[r2SCAN+rVV10 with HSE06 band edges] skippenite (Bi2TeSe2) (R-3m), Se on Te's site, in the growth that favours it most (remark: Its formation energy is below zero at every Fermi level, so either the crystal takes up this defect in bulk, or a competing phase that would limit it isn't listed): defect formation energy at mid-gap = -0.12 eV
[DFT-HSE06] La3ZnGaSe7 (P6_3), point defect Si(Ga) (remark: further charges may be stable): trap level Et − Ev (+1/0) = 2.42 eV, trap depth Ec − Et (+1/0) = 0.03 eV
[DFT-r2SCAN] Y2GeO5 (yttrium oxyorthogermanate) (C2/c), (20-1) surface plane, terminated by O over O, from the bulk band edges: conduction band minimum below the vacuum level = 1.99 eV
[DFT-r2SCAN] Sc5Ge3S (P63/mcm), (11-22) surface, ending in Ge over 2 Sc: E_vac − EF = 3.72 eV
[DFT-r2SCAN] V4Zn5 (I4/mmm), (110) surface plane, terminated by a half layer of Zn over V2Zn: E_vac − EF = 4.23 eV
[DFT-r2SCAN] TbRu2Ge2 (I4/mmm), (101) surface, ending in Ge over Ru: surface energy = 1.98 J m⁻²
[DFT-r2SCAN] FePd7 (Fm-3m), (110) surface plane, terminated by a half layer of Pd over FePd3: surface energy = 1.79 J m⁻²
[DFT-HSE06] 4H-stannic sulfide, point defect O(S), on the 2b lattice site, (x, y, z) = (1/3, 2/3, 0.38): trap level Et − Ev (+2/0) = 0.15 eV, trap depth Ec − Et (+2/0) = 2.01 eV
[DFT-r2SCAN] TbCu4Al8 (I4/mmm), (110) surface plane, terminated by 2 Al over 2 Al and 2 Cu and, on the other side, terminated by TbCu2 over 2 Al: average surface energy = 1.48 J m⁻², directionally averaged mean tensile surface stress f = 1.7 N/m
[DFT-r2SCAN] Mg3Ru2 (P4_132), (110) surface plane, terminated by a half layer of Mg over Mg, 2 Mg and 2 Ru: E_vac − EF = 3.53 eV
[DFT-r2SCAN] EuSn3 (Pm-3m), (100) surface plane, terminated by a half layer of EuSn over 2 Sn: scalar surface stress ½ Tr f (positive if tensile) = 0.5 N/m
[r2SCAN with HSE06 band edges] GaAs (gallium monoarsenide), point defect Sb(As), under the most favorable growth conditions for the defect: defect formation energy at mid-gap = 0.25 eV
[DFT-r2SCAN] Sr2NBr (strontium nitride bromide) (R-3m), (10-14) surface plane, terminated by Sr over NBr: energy of filled surface states above the top of the valence band = 0.11 eV, unoccupied surface-state depth (Ec − Ess) = 0.29 eV, scalar surface stress ½ Tr f (positive if tensile) = 1.0 N/m
[r2SCAN with HSE06 band edges] Ag2Zn3F8 (C2/m), point defect O(F), Wyckoff 4i, at 0.1 0 0.67 in direct coordinates (remark: further charges may be stable): ZPL (e⁻ capture at q = 0) = 1.58 eV, lattice relaxation energy for electron capture by the 0 charge state = 0.94 eV, average vibrational quantum for electron capture by a centre of charge 0 = 44 meV, HR factor S, lower limit (e⁻ capture, charge state 0) = 21.5, classical barrier height Eb for radiationless electron capture at defect charge 0 = 0.11 eV, PL peak position for radiative electron capture by the 0 charge state = 0.63 eV
[DFT-HSE06] ordered Hf0.5Zr0.5O2 (Pc), Ta(Hf)-Si(Hf) pair, atomically ordered alloy: binding energy (Fermi level at the host's own trapped hole's level, positive if bound) = 0.13 eV, binding energy (Fermi energy at mid-gap, positive if bound) = 0.38 eV, binding energy (neutral pair from neutral constituents, positive if bound) = 0.15 eV
[r2SCAN+rVV10 with HSE06 band edges] Ba4Bi2O (I4mm), La on Ba's site, site 4b at 0 0.5 0.16: trap depth Ec − Et (+1/0) = 0.01 eV
[DFT-r2SCAN] ScInO3 (Pnma), (100) surface plane, terminated by 2 O over O, from the bulk band edges: E_vac − E_VBM = 6.10 eV
[r2SCAN on a learned potential's paths] Ba4Nb2O9 (P6_3/m), Ba vacancy (Vac(Ba)) diffusion, ion charge: 2, path: the easiest: migration energy = 0.97 eV
[DFT-r2SCAN] CeMgNi4 (F-43m), point defect Vac(Ce)^×, Ce-rich regime (remark: ends as Mg on Ce's site beside a vacancy of Mg): defect formation enthalpy ΔHf = 2.22 eV
[DFT-r2SCAN] GaAl3As4 (P-43m), neutral Al vacancy, Al-rich: unrelaxed defect formation energy = 4.73 eV
[DFT-r2SCAN] LuCu2 (Imma), (011) surface, ending in LuCu over Cu: surface energy = 1.34 J m⁻²
[r2SCAN with HSE06 band edges] GaAlF6 (R-3), Mg on Ga's site (remark: further charges may be stable): trap level Et − Ev (0/−1) = 3.21 eV, trap depth Ec − Et (0/−1) = 5.71 eV
[DFT-r2SCAN] Re3S4Br (P21/c), (010) surface, ending in S over S and ReBr: surface energy = 0.29 J m⁻²
[DFT-r2SCAN] NaZnZr2F11 (C2/m), point defect Vac(Zn)^×, Zn-rich regime: defect formation enthalpy ΔHf = 9.90 eV
[DFT-r2SCAN] pyrochlore lutetium dititanate, (110) surface plane, terminated by a half layer of LuTi over 2 O, from the bulk band edges: conduction band minimum below the vacuum level = 3.27 eV
[DFT-r2SCAN] ScNiSn (Pnma): Ni–Sn nearest-neighbor distance = 2.52 Å, Sc–Ni nearest-neighbor distance = 2.89 Å
[r2SCAN+rVV10] GaSnI2Br (Cmcm): volume per atom = 35.0 Å³/atom
[HSE06 on a learned potential's paths] BaYCuTe3 (Cmcm), Cu vacancy (Vac(Cu)) diffusion, ion charge: 1, path: the easiest: migration energy = 1.41 eV
[DFT-r2SCAN] ThCr2Si2-type LaIr2Si2, (103) surface plane, terminated by Ir over Si: out-of-plane displacement of outer iridium atoms (positive away from the slab centre) = -0.40 Å
[r2SCAN+rVV10] Co2Te3Se (C2/m): single-layer thickness (outermost atoms, center to center) = 3.40 Å, bulk interlayer spacing = 5.49 Å, closest interlayer contact distance = 3.49 Å
[DFT-r2SCAN] YPtIn (P-62m), (11-21) surface plane, terminated by PtIn over Y and, on the other side, terminated by 2 Pt over 2 Y: average surface energy = 1.17 J m⁻², directionally averaged mean tensile surface stress f = 1.3 N/m
[DFT-r2SCAN] Ti2S3 (dititanium trisulfide) (C2/m), (131) surface plane, terminated by Ti2S3 over Ti2S3: surface energy = 0.49 J m⁻²